First-principles data

## DyZn intermetallic (space group Pm$\bar{3}$m)
DFT (r2SCAN) results
permittivity at 633 nm (ε1): 2.8
permittivity at 633 nm (ε2): 20

## TaVW$_2$ intermetallic (space group Fm$\bar{3}$m)
DFT (r2SCAN) results
states at the Fermi level: 0.81 per eV per atom

## W4Mn3 (space group P6/mmm)
DFT (r2SCAN) results
absorption of a small sphere in water (400 to 700 nm): 10 μm²/μm³
absorption of a small sphere in water (700 to 1350 nm): 3.2 μm²/μm³

## Pd$_4$CuIn intermetallic (space group C2/m)
DFT (r2SCAN) results
absorption of a small sphere in water (400 to 700 nm): 22 μm²/μm³
absorption of a small sphere in water (700 to 1350 nm): 5.3 μm²/μm³

## YIrPdIn intermetallic (space group F$\bar{4}$3m)
DFT (r2SCAN) results
electrons per atom (filled shells, In 5s): 1.1
band centre from the Fermi level (filled shells, In 5s): -6.36 eV
electrons per atom (filled shells, In 5p): 2.1
band centre from the Fermi level (filled shells, In 5p): -3.30 eV

## RbGa$_3$Cl$_8$ (rubidium gallium chloride) (space group C2/m)
r2SCAN+rVV10 results
band centre from the valence band top (filled shells, Cl 3p): -1.92 eV

## NiCu$_8$Zn$_3$ intermetallic (space group Pm)
DFT (r2SCAN) results
nearest neighbours (Ni–Zn): 2.48 Å
nearest neighbours (Cu–Cu): 2.51 Å
nearest neighbours (Cu–Zn): 2.53 Å

## BaIrAs (space group P213), 193Ir Mössbauer spectrum
r2SCAN+rVV10 results
isomer shift against Ir metal (Ir): 0.58 mm/s